Simulation summary

Formula  Symmetry  Case  Functional  Volume [Å³/atom]
Ga2AlAs3  I-4m2, No. 119  (001) plane strained biaxially by +2%  r2SCAN meta-GGA  23.3